reaction Mo(CH2CHCH2)Cp(CO)2* → Mo(cyclo[CCHCHCHCH])(CH2CHCH2)(CO)2* + H* on Mo(321) precovered with 1.8 CH2CHCH2 per nm², 1.67 nm² cell; r2SCAN+rVV10//rev-vdW-DF2 (remark: the same calculation in rev-vdW-DF2 missed its lab check on clean surfaces' barriers; the layer rearranges into a higher form than its reference, and a lower one may exist; an adsorbate's ring lies on the surface, and has nearly left its metal; the search may have missed a lower arrangement of the layer); activation barrier from the adsorbed reactant: 0.97 eV
the reaction SiH4* → SiH3* + H* on Si-terminated NiSi2(111) precovered with 9.5 Cl per nm², 1.15 nm² cell; rev-vdW-DF2 (remark: this method missed its lab check on clean surfaces' barriers; the surface itself rearranges; the layer rearranges into a higher form than its reference, and a lower one may exist); activation barrier from the adsorbed reactant: 1.53 eV; reverse activation barrier from the separately adsorbed products: 1.02 eV; energy of the transition state relative to the gas-phase reactant: 1.34 eV; energy of the transition state less that on the clean surface, both relative to the gas: 0.74 eV
reaction CoCp(CO)2* → CoCp(CO)* + CO* on Co/Si-terminated CoSi(100) precovered with 14.1 Si per nm², 1.56 nm² cell; optB88-vdW//rev-vdW-DF2 (remark: the same calculation in rev-vdW-DF2 missed its lab check on clean surfaces' barriers; the surface itself rearranges; only an estimate, as no saddle converged); activation barrier from the adsorbed reactant: 0.09 eV; energy of the transition state relative to the gas-phase reactant: -1.32 eV; energy of the transition state less that on the clean surface, both relative to the gas: 0.60 eV
SiH3–H bond-breaking step SiH4* → SiH3* + H* on Ni-terminated δ-Ni2Si(100) (b < a < c) with 5.7 Cl nm⁻² preadsorbed, 1.05 nm² cell; rev-vdW-DF2 (remark: this method missed its lab check on clean surfaces' barriers); activation barrier from the adsorbed reactant: 0.37 eV; reverse activation barrier from the separately adsorbed products: 0.53 eV; energy of the transition state relative to the gas-phase reactant: -1.05 eV; energy of the transition state less that on the clean surface, both relative to the gas: 0.54 eV
the reaction CH3OH* → CH2OH* + H* on Ir(111) precovered with 2.9 PF3 per nm², 1.03 nm² cell; r2SCAN+rVV10//rev-vdW-DF2 (remark: the same calculation in rev-vdW-DF2 missed its lab check on clean surfaces' barriers); activation barrier from the adsorbed reactant: 0.78 eV; reverse activation barrier from the separately adsorbed products: 1.04 eV; energy of the transition state less that on the clean surface, both relative to the gas: 0.00 eV
the reaction SiH3N(CH3)2* → N(CH3)2* + SiH3* on Si-terminated C54-TiSi2(111) precovered with 3.9 (Cp) per nm², 1.82 nm² cell; optB88-vdW//rev-vdW-DF2 (remark: the same calculation in rev-vdW-DF2 missed its lab check on clean surfaces' barriers; it may split as it lands; the layer has a lower arrangement that the search missed; the surface itself rearranges; the layer rearranges into a higher form than its reference, and a lower one may exist; getting through the layer probably has a higher barrier); activation barrier from the adsorbed reactant: 1.19 eV
step CH3CH2I* → C2H5* + I* on hfac-precovered Ru(0001) (1.3 hfac/nm²), 1.59 nm² cell, hfac: hexafluoroacetylacetonate; optB88-vdW//rev-vdW-DF2 (remark: the same calculation in rev-vdW-DF2 missed its lab check on clean surfaces' barriers; further bonds break past the saddle); activation barrier from the adsorbed reactant: 0.22 eV; reverse activation barrier from the separately adsorbed products: 1.60 eV
Si3H8* ⟶ SiH3SiH2* + SiH3* on Ni/Si-terminated NiSi(111) with a Cp areal density of 1.9 per nm², 1.54 nm² cell; RPBE//rev-vdW-DF2 (remark: the reactant is unbound in this method, so this means little); activation barrier from the adsorbed reactant: 1.03 eV